Computed values

When a Ti atom (bonded to 4 I, and to 2 Si and 2 Ti of the surface) of intact adsorbed TiI4 on clean C54-TiSi2(001) (at a coverage of 0.64/nm²) is calculated with RPBE ΔSCF on r²SCAN+rVV10 geometries (remark: its lab check passed, but had no case like this; the thin slab distorts; the surface is metastable, as it has a lower form; partly dissociated, with a bond stretched by over 18%; less sure for a transition metal in a compound), the Ti 2p3/2 chemical shift referenced to the substrate's own Ti 2p3/2 line is 0.89 eV.
When a surface Ti atom (bonded to 5 N, and to C of the adsorbate; 0.1 Å above the adsorbate-free surface's top heavy atom) beside the adsorbed product of the step ZnEt2 → ZnEt* + Et* on bare TiN(100) (coverage 0.86 per nm²) is calculated with PBEsol ΔSCF on r²SCAN+rVV10 geometries (remark: its lab check passed, but had no case like this; the product may have lower forms), the Ti 2p3/2 chemical shift referenced to the substrate's own Ti 2p3/2 line is 0.23 eV.